Computed values

trigonal GeSi11 (P3m1) | MACE-MPA-0 (machine-learned potential) | elastic tensor component C44: 42.01 GPa